Formula  Space group  System  Method  Remark  Result
monoclinic YHOSe  P2₁/m  (010) facet, 5.9 Å film  HSE06  -  theoretical smallest direct gap 3.477 eV
trigonal Al₂Cr₃TaC₂  P3m1  neutral Va_C (next to 3 Cr and 3 Ta), 32-atom cell  TM  -  DOS near E_F (about ±0.4 eV) 0.674 states/eV per atom
Na2RhF6  P-31m  neutral Na interstitial, 27-atom cell, from the pure elements  SevenNet-l3i5+D3(BJ) (machine-learned potential)  -  formation energy E_f -4.08 eV
orthorhombic CuPt₇Ni  Imm2  -  r²SCAN  -  crystallographic density D_x 18.95 g/cc; mean nearest-neighbour distance 2.687 Å; length of lattice vector a 3.846 Å; unit cell dimension b 8.251 Å; unit cell dimension c 8.218 Å; mean interatomic distance between nickel and its 12 nearest neighbouring atoms 2.720 Å
trigonal K₂GeF₆  -  neutral Oᵢ, 27-atom cell, from the pure elements  PBEsol  -  formation energy E_f 2.58 eV
MgZr3  P4/mmm  Hf substituting for Zr (next to 12 Zr), 1 in 27  SOGGA  -  energy of substitution -0.06 eV
orthorhombic AlCu₂Ag  Pmmn  (100) facet, 8.6 Å film  PBEsol+D3(BJ)  doubtful: it includes the strain energy of another functional's geometry  E_surf 2.11 J/m²
trigonal SnAlMg₁₄  P312  neutral Va_Mg (next to 1 Al, 10 Mg and 1 Sn), 48-atom cell, from the pure elements  LAK  doubtful: it includes the strain energy of another functional's geometry  formation energy E_f 0.73 eV
triclinic RbCN₄HO  P-1  P_C, 1 in 6  HSE06  doubtful  theoretical largest gap near E_F 2.201 eV
Zr3TaWC5  Cm  neutral Zr vacancy (site 2 of 3), 30-atom cell  r²SCAN  -  mean outward relaxation of the nearest neighbours around the defect 0.128 Å; maximum host-atom displacement 0.134 Å
Zr3Au2Zn4  C2/m  -  PET-OMat-S (machine-learned potential)  -  average volume per atom 17.7 Å³/atom
Sr₄Sb₂N  -  (100) film, about 10 Å thick (on the ordered crystal's own axes), with As for the outermost Sb  PBEsol  -  mean nearest-neighbour distance 2.788 Å; thickness between the outermost atoms 7.820 Å; shortest interatomic distance between a substituted site and the remainder of the film 3.099 Å